We ran r2SCAN+rVV10 on a surface O atom (bonded to Si, and to Si of the adsorbate; 0.1 Å below the adsorbate-free surface's top heavy atom; one of 2 alike) beside the adsorbed product of the step O-H* + O-SiH2Cl* → (O)2SiH2* + HCl (earlier: SiH2Cl2 binds at O-H and loses Cl as HCl) on Si(100)-(2×1):H,OH with one of each on every dimer and all OH along the same edge of the row (surface coverage 0.85 nm⁻²) (remark: the surface is metastable, as it has a lower form; the product may have lower forms) and found that its bond length O-Si is 1.66 Å and its bond length O-Si (to the adsorbate) is 1.64 Å.